First-principles data

Within DFT (LDA), lead zirconate titanate 50/50 in No. 160 is found to have a hole conductivity effective mass (directional harmonic mean) of 0.621 m₀.

Sn3SiO8 in R-3 (+2.4% biaxial strain in the (0001) plane, other dimensions held) was studied in vdW-DF2, where its hole conductivity effective mass (directional harmonic mean) equals 2.517 m₀.

Within GLLB-SC, SnPt2S6 in No. 162 (biaxially strained by -1% in the (0001) plane) is found to have a hole conductivity effective mass (directional harmonic mean) of 0.823 m₀.

MnCl2 in C2/m was studied in rev-vdW-DF2 (remark: doubtful), where its hole conductivity effective mass (directional harmonic mean) equals 2.037 m₀.

Sc3In2N5 in No. 166 was studied in DFT (PBEsol), where its hole conductivity effective mass (directional harmonic mean) equals 0.400 m₀.

Ga5AlN6 in No. 146 (under uniaxial strain of +1% in the [0001] direction, other dimensions fixed) was studied in r²SCAN+D3(BJ), where its hole conductivity effective mass (directional harmonic mean) equals 0.556 m₀.

Within DFT (PBEsol), CdZnCl4 in No. 82 (biaxially strained by -1% in the (100) plane) is found to have a hole conductivity effective mass (directional harmonic mean) of 1.148 m₀.

Within DFT (PBE), SnGeSi4N8 in No. 6 (remark: doubtful) is found to have a hole conductivity effective mass (directional harmonic mean) of 1.469 m₀.

InGa2AlO6 in No. 8 (biaxially strained by -1.6% in the (001) plane) was studied in DFT (PBEsol) (remark: doubtful), where its hole conductivity effective mass (directional harmonic mean) equals 2.788 m₀.

Within AM05, GeTiO4 in No. 149 (remark: doubtful) is found to have a hole conductivity effective mass (directional harmonic mean) of 2.422 m₀.

orthorhombic tridymite (silicon dioxide) in No. 20 (-1% uniaxial strain parallel to [100]) was studied in DFT (PBE) (remark: doubtful), where its hole conductivity effective mass (directional harmonic mean) equals 2.475 m₀.

Mg2Zn2S3Se in No. 156 was studied in DFT (r2SCAN), where its hole conductivity effective mass (directional harmonic mean) equals 0.466 m₀, its G_VRH equals 25.62 GPa, its Young's modulus (Voigt–Reuss–Hill average) equals 67.93 GPa, its elastic stiffness constant C11 equals 102.4 GPa and its elastic stiffness constant C12 equals 51.34 GPa.

Within revPBE, a 2D slab of HAlO2 (in-plane uniaxial ε = -1.2%, ⊥ shortest lattice translation) is found to have a hole conductivity effective mass (directional harmonic mean) of 0.794 m₀, an elastic strain energy of 0.933 meV/atom and a 2D uniaxial stress σ (positive in tension) of -1.920 N/m.

manganese diiodide in No. 12 (+3.6% uniaxial strain parallel to [010]) was studied in mBJ (remark: doubtful), where its hole conductivity effective mass (directional harmonic mean) equals 1.178 m₀.

Rb2NaBiF6 in No. 123 was studied in DFT (PBEsol), where its hole conductivity effective mass (directional harmonic mean) equals 0.529 m₀.

WGeSiS6 in No. 3 was studied in DFT (PBE), where its hole conductivity effective mass (directional harmonic mean) equals 0.724 m₀.

RbMnSb in P4/nmm (+1.5% biaxial strain in the (001) plane) was studied in DFT (PBEsol) (remark: doubtful), where its hole conductivity effective mass (directional harmonic mean) equals 0.818 m₀.

SrCaZr2O6 in No. 123 was studied in mBJ (remark: doubtful), where its hole conductivity effective mass (directional harmonic mean) equals 1.536 m₀.

Within DFT (PBEsol), tetragonal PbTiO3 in P4mm (-2% biaxial strain in the (110) plane) is found to have a hole conductivity effective mass (directional harmonic mean) of 0.451 m₀, an elastic strain energy of 6.494 meV/atom and a mean in-plane stress (negative in compression) of -4.134 GPa.

Within optB88-vdW, Cs2PtH3F3 in Fmm2 is found to have a hole conductivity effective mass (directional harmonic mean) of 3.677 m₀.

KLaO2 in R-3m (+1.2% biaxial strain in the (10-10) plane) was studied in DFT (PBE) (remark: doubtful), where its hole conductivity effective mass (directional harmonic mean) equals 1.401 m₀.

Within PBE+D3(BJ), ScAlTe3 in No. 156 (remark: doubtful: the gap is so narrow that the bands may be inverted) is found to have a hole conductivity effective mass (directional harmonic mean) of 0.493 m₀.

CrMoO6 in No. 11 ((001)-plane biaxial strain: -2.25%, cell clamped out of plane) was studied in AM05, where its hole conductivity effective mass (directional harmonic mean) equals 1.654 m₀.

K4Cl3Br in R-3m was studied in DFT (PBEsol), where its hole conductivity effective mass (directional harmonic mean) equals 2.104 m₀, its G_VRH equals 9.49 GPa, its Young's modulus (Voigt–Reuss–Hill average) equals 24.12 GPa, its elastic stiffness constant C11 equals 29.53 GPa and its elastic stiffness constant C12 equals 9.71 GPa.

Within DFT (PBE), YSc2In2N5 in No. 160 (-0.75% uniaxial strain parallel to [11-20]) is found to have a hole conductivity effective mass (directional harmonic mean) of 0.416 m₀.

CdHgBe2S4 in No. 156 was studied in PBE+D3, where its hole conductivity effective mass (directional harmonic mean) equals 0.571 m₀.

Within DFT (PBE), SnGeSiS6 in No. 9 is found to have a hole conductivity effective mass (directional harmonic mean) of 1.359 m₀.

tetragonal zirconium oxide ((100)-plane biaxial strain: -4.5%, cell clamped out of plane) was studied in mBJ (remark: doubtful), where its hole conductivity effective mass (directional harmonic mean) equals 1.361 m₀.

A 2D slab of In3Ga5Se8 (biaxial in-plane strain ε = +2%) was studied in DFT (PBE), where its hole conductivity effective mass (directional harmonic mean) equals 2.960 m₀, its elastic strain energy equals 6.029 meV/atom and its average in-plane stress (tensile positive) equals 1.367 N/m.

Within DFT (r2SCAN), stannic oxide in No. 154 (remark: doubtful) is found to have a hole conductivity effective mass (directional harmonic mean) of 6.589 m₀.

BaPbZr2O6 in No. 25 (under uniaxial strain of +3% in the [001] direction, other dimensions fixed) was studied in DFT (r2SCAN) (remark: doubtful), where its hole conductivity effective mass (directional harmonic mean) equals 1.892 m₀.

TaVO5 in No. 10 (at the lattice parameters of TaNbO5) was studied in DFT (r2SCAN), where its hole conductivity effective mass (directional harmonic mean) equals 1.748 m₀.